First-principles data

## gaseous NbH2⁺, quintet, rearranged, cation of: niobium dihydride
ωB97X-D3(BJ) results
Hirshfeld charge on the Nb atom: 0.86 e
Hirshfeld charge on each H atom: 0.07 e
Hirshfeld spin population on the Nb atom: 3.85
Hirshfeld spin population on each H atom: 0.08

## bare Pt(111), one impact of a neutral 6.8 eV Xe atom, incident at 30° from the normal, on a line that passes 1.18 Å from Pt at the top and 1.58 Å from Pt at the top, slab at 0 K, depths below the host's highest atom, negative above it
r²SCAN molecular dynamics results
remark: one trajectory, not a mean
gain in potential energy (at 123.2 fs): 2.24 eV
gain in potential energy (at 159.2 fs): 2.28 eV
gain in potential energy (at 195.2 fs): 2.61 eV
gain in potential energy (at 225.2 fs): 2.37 eV
gain in potential energy (at 291.2 fs): 1.97 eV
gain in potential energy (at 327.2 fs): 1.40 eV